Simulation summary

formula	symmetry	case	method	remark	direction-averaged hole mass mh (harmonic mean) [m₀]
HfSi5N8	I-4	-	rev-vdW-DF2	doubtful	2.093
NbAlCa2S6	R3	-	PBEsol	doubtful	0.632
SnMgPb3S5	I4mm	+3% biaxial strain in the (100) plane, other dimensions held	LDA	doubtful: the gap is so narrow that the bands may be inverted	0.204
ordered Ge0.5Si0.5O2	I4_1md	-	PBE	-	1.312